First-principles data

Crystal & Case & Theory & Remark & Result \\
\hline
bare Mo(110) & MoO2Cl2 adsorbed on a full inhibitor layer of butanethiol (bound by BuSH → C4H9S* + ½ H2; 5.9 per nm²), less one molecule per cell,, 1.54 nm² cell & rev-vdW-DF2//r2SCAN+rVV10 & not checked against measurements; it binds more strongly between the inhibitors; the adsorbed precursor is ionized, so this holds only at about one per cell & adsorption energy for molecular (undissociated) adsorption, negative if favourable -0.75 eV \\
O-Ru(C$_5$H$_5$)*-bearing amorphous Ta$_2$O$_5$ (4.7 OH per nm²) from O-H* + Ru(C5H5)2 → O-Ru(C$_5$H$_5$)* + C5H6 & reaction Ru(C5H5)* + H2 → RuH* + CpH, 1.27 nm² cell & r2SCAN+rVV10 & not checked against measurements; one patch of a glass that a learned potential made; the reference surface relaxed to a lower form; the slab has a lower form & net reaction energy with reactants and products at infinite separation 2.54 eV \\
β-Si3N4(0001) with 6.0 OH and 6.0 NH per nm², carrying the product of O-H* + Mo(NtBu)2(NMe2)2 → O-Mo(NtBu)2(NMe2)* + HNMe2 & reaction Mo(NtBu)2(NMe2)* + H2 → MoH(NtBu)(NHtBu)(NMe2)*, 1.50 nm² cell & r2SCAN+rVV10 & not checked against measurements; the precursor's own reaction is doubtful; the slab has a lower form & reaction energy from the separated reactants to the adsorbed products 0.02 eV \\
bare (0001) face of ruthenium & reaction C3H8ClSi* + H2O → SiMe3Cl + OH* at a full inhibitor layer of chlorotrimethylsilane (bound by SiMe3Cl → SiC3H8Cl* + ½ H2; 2.5 per nm²), 1.57 nm² cell & rev-vdW-DF2//r2SCAN+rVV10 & r2SCAN+rVV10 missed its lab check on layers' densities and losses; other bonds change too; some of the layer's molecules broke further as it was packed & reaction energy from the separated reactants to the adsorbed products -0.99 eV; net reaction energy with reactants and products at infinite separation -0.33 eV; product desorption energy 0.66 eV \\
bare (111) face of copper & reaction [C4H9S]* + Ru(EtCp)(NC4H4) → EtCp* + [C4H9S]Ru(NC4H4) (Ru(EtCp)(NC4H4) = (ethylcyclopentadienyl)(pyrrolyl)ruthenium) at a full inhibitor layer of butanethiol (bound by BuSH → C4H9S* + ½ H2; 6.1 per nm²), 1.48 nm² cell, gas at 10 Pa & transition-state theory on optB88-vdW//r2SCAN+rVV10 & not checked against measurements; a structure isn't fully relaxed; a surface atom is drawn up, over an unknown barrier; an inhibitor lifts off the surface, over an unknown barrier; from a constrained structure, not a true saddle; the final products' energy is unknown; with estimated vibrations & log10 of the site-normalised net rate (s⁻¹) at 150 °C, parallel reactions not considered -42.2; log10 of the site-normalised net rate (s⁻¹) at 250 °C, parallel reactions not considered -34.2; log10 of the site-normalised net rate (s⁻¹) at 350 °C, parallel reactions not considered -28.8 \\
4H-SiC(0001), with one H on each top Si atom & reaction Si-H* + MoCl5 → Si-MoCl4* + HCl, 0.98 nm² cell & rev-vdW-DF2//r2SCAN+rVV10 & not checked against measurements; on the hexagonally stacked one of this polytype's two terraces & net reaction energy with reactants and products at infinite separation 1.55 eV \\
wurtzite CoO(0001) with 5.7 bridging OH per nm² (a model of cobalt's native oxide) & MoCl5 adsorbed on a full inhibitor layer of aniline (bound by aniline + OH* → C6H6N* + H2O; 3.6 per nm²), less one molecule per cell,, 1.40 nm² cell & rev-vdW-DF2//r2SCAN+rVV10 & not checked against measurements; includes a rearrangement of the surface; the reference layer relaxed to a lower form; this method nearly closes the oxide's gap & adsorption energy for molecular (undissociated) adsorption, negative if favourable -2.09 eV \\
hydroxylated monoclinic HfO2(-111), with 2.3 terminal OH and 2.3 bridging OH per nm² & MoO2Cl2 adsorbed on a full inhibitor layer of (dimethylamino)trimethylsilane (bound by SiMe3(NMe2) + H* → SiC3H9* + C2H7N; 3.1 per nm²), 1.31 nm² cell & optB88-vdW//r2SCAN+rVV10 & not checked against measurements & adsorption energy for molecular (undissociated) adsorption, negative if favourable -0.46 eV \\
distorted bare cubic TaN(100) surface & reaction Hf(NMe2)4 → C8H23HfN4* + H* (by C-H scission, on the surface's metal atoms; Hf(NMe2)4 = tetrakis(dimethylamido)hafnium) at a full inhibitor layer of ethanol (bound by EtOH → C2H5O* + ½ H2; 7.8 per nm²), less one molecule per cell,, 1.54 nm² cell, gas at 10 Pa & transition-state theory on optB88-vdW//r2SCAN+rVV10 & not checked against measurements; its electronic state is in doubt; the ideal slab's distortion is peculiar to this cell; with estimated vibrations & Arrhenius activation energy of the reaction from the adsorbed state at 250 °C 2.33 eV; log k (base 10, k in s⁻¹) for the surface reaction from the adsorbed state at 250 °C -15.9; log10 of the probability of reaction per gas-surface collision at 250 °C -27.4 \\
clean NiSi(010) facet (space group No. 62 in the Pnma setting, shortest lattice vector b) & reaction Ru(dmbd)(CO)3 → Ru(dmbd)(CO)2* + CO* (Ru(dmbd)(CO)3 = tricarbonyl(2,3-dimethylbutadiene)ruthenium), 1.13 nm² cell & optB88-vdW//r2SCAN+rVV10 & not checked against measurements; the slab has a lower form & reaction energy from the separated reactants to the adsorbed products -2.02 eV \\
bare Pt(111) & reaction Hf(NMe2)4 → C8H23HfN4* + H* (by C-H scission; Hf(NMe2)4 = tetrakis(dimethylamido)hafnium) at a full inhibitor layer of butanal (bound by butanal → C4H7O* + ½ H2; 5.4 per nm²), less one molecule per cell,, 1.67 nm² cell, gas at 10 Pa & transition-state theory on rev-vdW-DF2//r2SCAN+rVV10 & not checked against measurements; the reference layer relaxed to a lower form; with estimated vibrations & Arrhenius activation energy of the reaction from the adsorbed state at 250 °C 0.87 eV; log k (base 10, k in s⁻¹) for the surface reaction from the adsorbed state at 250 °C 0.8; log10 of the probability of reaction per gas-surface collision at 250 °C -14.2 \\
amorphous MoO3 with 4.1 OH per nm² (a model of molybdenum's native oxide), carrying the product of Ru(chd)(CO)3 → Ru(chd)(CO)2* + CO & reaction Ru(chd)(CO)2* + H2 → RuH(CO)2(chd·H)*, 1.46 nm² cell & rev-vdW-DF2//r2SCAN+rVV10 & not checked against measurements; its electronic state is in doubt; one patch of a glass that a learned potential made; the precursor's own reaction is doubtful & activation barrier from the adsorbed state 0.66 eV; transition-state energy referenced to the reactants at infinite separation 0.61 eV \\
clean TiN (100) facet & reaction LaCp3 → C15H14La* + H* (by C-H scission, on the surface's metal atoms; LaCp3 = tris(cyclopentadienyl)lanthanum) at a full inhibitor layer of aniline (bound by aniline → C6H6N* + ½ H2; 4.5 per nm²), less one molecule per cell,, 1.78 nm² cell, gas at 10 Pa & transition-state theory on optB88-vdW//r2SCAN+rVV10 & not checked against measurements; with estimated vibrations & Arrhenius activation energy of the reaction from the adsorbed state at 250 °C 0.90 eV; log k (base 10, k in s⁻¹) for the surface reaction from the adsorbed state at 250 °C 4.0; log10 of the probability of reaction per gas-surface collision at 250 °C -3.1 \\
a-InGaZnO$_4$ with a surface OH coverage of 6.9 per nm² & reaction [C6H6N]* + Ru(tmm)(CO)3 → [C6H6N]Ru(tmm)(CO)2* + CO (Ru(tmm)(CO)3 = tricarbonyl(trimethylenemethane)ruthenium) at a full inhibitor layer of aniline (bound by aniline + OH* → C6H6N* + H2O; 4.3 per nm²), less one molecule per cell,, 1.16 nm² cell, gas at 10 Pa & transition-state theory on HSE06-D3(BJ)//r2SCAN+rVV10 & not checked against measurements; a higher saddle may lie on the way; a spectator ligand has slipped on or left its metal; one patch of a glass that a learned potential made; the slab has a lower form; with estimated vibrations & log10 of the site-normalised net rate (s⁻¹) at 150 °C, parallel reactions not considered -33.0; log10 of the site-normalised net rate (s⁻¹) at 250 °C, parallel reactions not considered -26.9; log10 of the site-normalised net rate (s⁻¹) at 350 °C, parallel reactions not considered -22.7 \\
bare Ge(100) slab with buckled Ge–Ge dimers in p(2×2) periodicity & reaction Si2H6 → SiH3* + SiH3*, 1.28 nm² cell & optB88-vdW//r2SCAN+rVV10 & r2SCAN+rVV10 missed its lab check on barriers; a higher saddle may lie on the way; a lower path may exist; an unconfirmed saddle & activation barrier from the adsorbed state 0.89 eV; transition-state energy referenced to the reactants at infinite separation 0.33 eV \\
bare Mo(110) versus amorphous Si2N2O with 1.7 NH2, 3.4 OH and 3.4 NH per nm² & initial uptake of MoCl5 with no inhibitor, precursor at 10 Pa & transition-state theory on r2SCAN+rVV10 (no better than guessing on published processes) & this method missed its lab check on sticking probabilities; first steps on ideal surfaces, not a film's selectivity; one patch of a glass that a learned potential made; the slab has a lower form; this approach missed its lab check on selectivity; uptake on Mo(110) may be too high & log10 uptake rate on Mo(110) minus log10 uptake rate on Si$_2$N$_2$O at 250 °C 0.0; log10 uptake rate on Mo(110) minus log10 uptake rate on Si$_2$N$_2$O at 400 °C 0.0; log10 uptake rate on Mo(110) minus log10 uptake rate on Si$_2$N$_2$O at 550 °C 0.1 \\